Compound & Space group & System & Method & Result \\
\hline
Ba₂O₆RhV & Fm-3m, #225 & - & DFT (PBEsol) & shear modulus (VRH average) 92.77 GPa; aggregate Young's modulus Y (VRH) 238.3 GPa; C11 295.2 GPa; C12 128.6 GPa; C44 99.66 GPa \\
AgInZn & P-6m2, #187 & - & r2SCAN meta-GGA & crystal density 8.246 g/cm^3; mean distance to the closest neighbouring atom 2.770 Å; lattice constant a 4.527 Å; c lattice constant 3.268 Å; average of the 14 shortest interatomic distances from the In site 3.109 Å \\
CdMg₂Te₄Zn & Pmm2, #25 & - & DFT (PBEsol) & m_h* (harmonic average over directions) 0.318 m₀; shear modulus (VRH average) 14.29 GPa; aggregate Young's modulus Y (VRH) 38.35 GPa; Hill-averaged Poisson ratio 0.341; longitudinal sound velocity v_l (polycrystalline) 3.530 km/s \\
Sc2S3 & C2/m & - & HSE06 hybrid DFT & frequency of the lowest Γ-point optical mode (negative values denote imaginary frequencies) 127.9 cm^-1 \\
Hf2W2CN2 & Imm2 & - & MACE-MPA-0 (machine-learned potential) & heat of formation -0.75 eV/atom \\
Ti2Pt2PbSi & P-4m2 & - & r2SCAN meta-GGA & heat of formation -0.82 eV/atom \\
InAlS3 & R3m & - & PBEsol on HSE06 bands+SOC & electron mobility averaged over all directions at 300 K 49.24 cm²/Vs; in-plane (basal) electron mobility at 300 K 60.58 cm²/Vs; μ_n (∥ c, T = 300 K) 26.55 cm²/Vs; average in-plane electron mobility at 300 K (strain plane) 60.58 cm²/Vs; electron mobility μ_⊥ (perpendicular to the strained plane, T = 300 K) 26.55 cm²/Vs \\
AgAuBr2Cl2 & P-1 & - & SevenNet-0+D3(BJ) (machine-learned potential) & bulk modulus B_0 11 GPa \\
Y2SbO2 & I4/mmm & - & MS1 & N(E) within ~0.2 eV of E_F 0.127 states/eV per atom \\
Co₄PdSc₅ & P4/mmm, #123 & - & PET-OMat-S (machine-learned potential) & frequency of the lowest Γ-point optical mode (negative values denote imaginary frequencies) 57.42 cm^-1 \\
HfRuTiZn & I4/mmm, #139 & - & HSE06 hybrid DFT & bulk modulus B_0 161 GPa \\
lithium indium telluride & P-3m1, #164 & at 4 gigapascals & r2SCAN meta-GGA & V/N 24.9 Å³ per atom \\